Calculated properties

According to HSE06, TaRbTeO6 (space group P4122, no. 91) has a calculated minimum direct energy gap of 3.82 eV.